Simulation summary

compound	symmetry	case	functional	remark	²⁷Al nuclear quadrupole coupling constant (NQCC) [MHz]	site spin magnetisation (Voronoi-cell integration) [electrons]
alpha-Al2O3	R-3c	C on Al's site next to a vacancy of Al, charge -1, spin 1/2, about C1 symmetry, nucleus: Al with 6 O at 1.84 to 1.98 Å, 1.87 Å from the atom with the most spin	r²SCAN on HSE06 geometries	-	-1.72	-0.005
aluminum nitride (AlN)	-	C–vacancy complex (C_N–V_Al), charge -1, spin 1/2, about Cs symmetry, nucleus: Al with 3 N at 1.87 to 1.92 Å and 1 C at 1.94 Å, 3.12 Å from the atom with the most spin	r²SCAN on HSE06 geometries	this charge is never the stable one	5.62	0.000